DFT results

Calculations on the reaction [C4H11O3Si]* + Mo(CO)6 → [C4H11O3Si]Mo(CO)5* + CO at a full inhibitor layer of butyltrihydroxysilane (bound by Si(nBu)(OH)3 → SiC4H11O3* + ½ H2; 5.6 per nm²) on clean TiN(100) surface (1.78 nm² cell, gas at 10 Pa) with transition-state theory on r2SCAN+rVV10 (remark: not checked against measurements; from a constrained structure, not a true saddle; with estimated vibrations) yield a Arrhenius activation energy of the reaction from the adsorbed state (250 °C) of 6.38 eV, a log10 of the prefactor of the reaction from the adsorbed state in s⁻¹ (250 °C) of 10.6, a log10 of the rate constant of the reaction from the adsorbed state in s⁻¹ (250 °C) of -50.8 and a log10 of the reaction probability per collision (250 °C) of -65.3.

Calculations on Hf(NO3)4 adsorbed on a full inhibitor layer of aniline (bound by aniline → C6H6N* + ½ H2; 2.7 per nm²) on clean tungsten (110) surface (1.48 nm² cell, gas at 10 Pa) with transition-state theory on r2SCAN+rVV10 (remark: not checked against measurements; the adsorbed precursor is ionized, so this holds only at about one per cell; with estimated vibrations) yield a log10 of the equilibrium fractional coverage by the intact molecule, ignoring reactions (250 °C) of -2.9.

Calculations on the reaction Hf(NMe2)4 → HfC8H24N4(H)* (in which the surface's O-H bond parts, with what it took from the surface in brackets; Hf(NMe2)4 = tetrakis(dimethylamido)hafnium) at a full inhibitor layer of butyltrihydroxysilane (bound by Si(nBu)(OH)3 + OH* → SiC4H11O3* + H2O; 4.2 per nm²), less one molecule per cell, on amorphous HfO₂ with 6.7 OH per 100 Å² of surface (1.19 nm² cell, gas at 10 Pa) with transition-state theory on r2SCAN+rVV10 (remark: not checked against measurements; from a constrained structure, not a true saddle; one patch of a glass that a learned potential made; the product can fall back, so it assumes a further step that takes 1 s; the reference layer relaxed to a lower form; with estimated vibrations) yield a log10 of the net rate per site in s⁻¹, ignoring competing reactions (150 °C) of -2.7, a log10 of the net rate per site in s⁻¹, ignoring competing reactions (250 °C) of -6.2 and a log10 of the net rate per site in s⁻¹, ignoring competing reactions (350 °C) of -8.5.

With rev-vdW-DF2//r2SCAN+rVV10, we obtain for the reaction HfCp(NMe2)3 → Hf(C5H5)(NMe2)2* + NMe2* (HfCp(NMe2)3 = (cyclopentadienyl)tris(dimethylamido)hafnium) on bare Cu(100) (1.01 nm² cell) (remark: not checked against measurements) a reaction energy (from the separated reactants to the adsorbed products, with the surface annealed) of -1.36 eV.

Calculations on the reaction [C2H3O2]* + Ru(acac)3 → acac* + [C2H3O2]Ru(acac)2 (Ru(acac)3 = tris(acetylacetonato)ruthenium) at a full inhibitor layer of acetic acid (bound by AcOH + OH* → C2H3O2* + H2O; 3.4 per nm²), less one molecule per cell, on amorphous SiO₂ with 4.1 OH per 100 Å² of surface (1.45 nm² cell, gas at 10 Pa) with transition-state theory on r2SCAN+rVV10 (remark: not checked against measurements; crowded by its periodic images; one patch of a glass that a learned potential made; the slab has a lower form; with estimated vibrations) yield a log10 of the net rate per site in s⁻¹, ignoring competing reactions (150 °C) of -17.8, a log10 of the net rate per site in s⁻¹, ignoring competing reactions (250 °C) of -15.4 and a log10 of the net rate per site in s⁻¹, ignoring competing reactions (350 °C) of -13.7.

Calculations on the reaction C3H8N* + H2O → NMe3 + OH* at a full inhibitor layer of trimethylamine (bound by NMe3 → C3H8N* + ½ H2; 3.2 per nm²) on bare Ru(0001) (1.57 nm² cell, gas at 10 Pa) with transition-state theory on optB88-vdW//r2SCAN+rVV10 (remark: r2SCAN+rVV10 missed its lab check on layers' densities and losses; includes a rearrangement of the surface; the loss may only thin the layer) yield a log10 of the net rate per site in s⁻¹, ignoring competing reactions (150 °C) of -3.2, a log10 of the net rate per site in s⁻¹, ignoring competing reactions (250 °C) of -2.3, a log10 of the net rate per site in s⁻¹, ignoring competing reactions (350 °C) of -1.7 and a log10 of the net rate per site in s⁻¹, ignoring competing reactions (450 °C) of -1.2.